First-principles data

oxygen on a monolayer of Pt on Ru(0001), after 1000 L of O2 at 250 K; kinetic Monte Carlo on the mean of r2SCAN and BEEF-vdW; O* coverage 0.00 ML
O on Al(111) exposed to 300 L O$_{2}$ at 600 K; kinetic Monte Carlo on the mean of r2SCAN and BEEF-vdW (remark: a bulk oxide is more stable); O* coverage 1 ML
oxygen on Pt(111), after 1 L of O2 at 250 K; kinetic Monte Carlo on r2SCAN (VASP); O* coverage 0.03 ML
chemisorbed O on 1 ML Rh/Pt(111) after dosing 3 L of O$_{2}$ at 350 K; kinetic Monte Carlo on r2SCAN (VASP); O* coverage 0.09 ML
chemisorbed O on 1 ML Pd/Au(111) after dosing 100 L of O$_{2}$ at 300 K; kinetic Monte Carlo on r2SCAN (VASP); O* coverage 0.19 ML
chemisorbed O on 1 ML Ru/Re(0001) after dosing 3 L of O$_{2}$ at 350 K; kinetic Monte Carlo on the mean of r2SCAN and BEEF-vdW (remark: a saddle wasn't confirmed); O* coverage 0.30 ML
chemisorbed O on 1 ML Mo/W(110) after dosing 100 L of O$_{2}$ at 400 K; kinetic Monte Carlo on r2SCAN (VASP); O* coverage 0.73 ML
chemisorbed O on 1 ML Pt/Ir(111) after dosing 3 L of O$_{2}$ at 350 K; kinetic Monte Carlo on r2SCAN (our DFT code); O* coverage 0.00 ML
O on Nb(110) exposed to 1.23 L O$_{2}$ at 350 K; kinetic Monte Carlo on BEEF-vdW (VASP); O* coverage 0.30 ML
O on Ti(0001) exposed to 1.32 L O$_{2}$ at 350 K; kinetic Monte Carlo on BEEF-vdW (VASP); O* coverage 0.30 ML
O on Co(0001) exposed to 300 L O$_{2}$ at 200 K; kinetic Monte Carlo on r2SCAN (VASP); O* coverage 0.37 ML
O on Ni(111) exposed to 50 L O$_{2}$ at 300 K; kinetic Monte Carlo on r2SCAN (VASP); O* coverage 0.41 ML
oxygen on Zr(0001), after 870 L of O2 at 250 K; kinetic Monte Carlo on r2SCAN (VASP); O* coverage 1 ML
chemisorbed O on 1 ML Pd/Pt(111) after dosing 1 L of O$_{2}$ at 450 K; kinetic Monte Carlo on r2SCAN (VASP); O* coverage 0.03 ML
oxygen on a monolayer of Rh on Ir(111), after 100 L of O2 at 300 K; kinetic Monte Carlo on r2SCAN (VASP); O* coverage 0.49 ML
oxygen on a monolayer of Rh on Ru(0001), after 100 L of O2 at 300 K; kinetic Monte Carlo on BEEF-vdW (VASP); O* coverage 0.35 ML